compound & space group & method & result \\
\hline
Co4 Mg1 O8 & R3m & r2SCAN+U & density of states effective mass for electrons 6.4 mₑ; NC (300 K) 4.1e+20 cm⁻³; separation between the lowest conduction band and the next one of the same spin 0.21 eV; effective hole mass 17 mₑ; hole DOS effective mass 17 mₑ; hole effective density of states (Nv) at room temperature 1.8e+21 cm⁻³ \\
Hf2 N2 O1 & P1 & DFT (r2SCAN) & density of states effective mass for electrons 0.69 mₑ; NC (300 K) 1.5e+19 cm⁻³; E_CB2 − E_CB1 0.60 eV; effective hole mass 1.9 mₑ; hole DOS effective mass 2.7 mₑ; hole effective density of states (Nv) at room temperature 1.1e+20 cm⁻³ \\
Br3 Cl4 Cs3 Sn2 & Immm & r2SCAN+rVV10 & density of states effective mass for electrons 0.82 mₑ; NC (300 K) 1.9e+19 cm⁻³; E_CB2 − E_CB1 0.19 eV; effective hole mass 0.17 mₑ; hole DOS effective mass 0.47 mₑ; hole effective density of states (Nv) at room temperature 8.2e+18 cm⁻³ \\
Ge1 K2 O2 S1 & C2/m & DFT (r2SCAN) & density of states effective mass for electrons 0.46 mₑ; NC (300 K) 7.9e+18 cm⁻³; E_CB2 − E_CB1 1.91 eV; effective hole mass 4.0 mₑ; hole DOS effective mass 6.0 mₑ; hole effective density of states (Nv) at room temperature 3.7e+20 cm⁻³ \\
F9 O3 V4 & C2 & r2SCAN+U & density of states effective mass for electrons 9.9 mₑ; NC (300 K) 7.8e+20 cm⁻³; separation between the lowest conduction band and the next one of the same spin 0.45 eV; effective hole mass 34 mₑ; hole DOS effective mass 15 mₑ; hole effective density of states (Nv) at room temperature 1.5e+21 cm⁻³ \\
Ce1 Li1 O1 Se1 & P4/nmm & DFT (r2SCAN) & density of states effective mass for electrons 5.2 mₑ; NC (300 K) 3e+20 cm⁻³; separation between the lowest conduction band and the next one of the same spin 0.00 eV; hole DOS effective mass 20 mₑ; hole effective density of states (Nv) at room temperature 2.2e+21 cm⁻³; energy separation to the next valence band of the same spin 0.00 eV \\
Cl4 K2 Sr1 & Pbam & r2SCAN+rVV10 & density of states effective mass for electrons 0.48 mₑ; NC (300 K) 8.2e+18 cm⁻³; E_CB2 − E_CB1 0.59 eV; effective hole mass 4.2 mₑ; hole DOS effective mass 4.3 mₑ; hole effective density of states (Nv) at room temperature 2.3e+20 cm⁻³ \\
Ca2PbMgBr8 & P2/m & r2SCAN+rVV10 & density of states effective mass for electrons 2.1 mₑ; NC (300 K) 7.8e+19 cm⁻³; E_CB2 − E_CB1 0.34 eV; effective hole mass 0.88 mₑ; hole DOS effective mass 1.1 mₑ; hole effective density of states (Nv) at room temperature 2.7e+19 cm⁻³ \\